PBEsol gives Lu4PAsBi2 in P2/m a K0 of 75 GPa. PBEsol gives MgCu₂Zn₃ in P6/mmm a K0 of 99 GPa. PET-OMAD-S (machine-learned potential) predicts that CGe8Si3 in P3m1 has a K0 of 78 GPa. rVV10 predicts that Zr₃Se₂ in I4/mmm has a K0 of 62 GPa.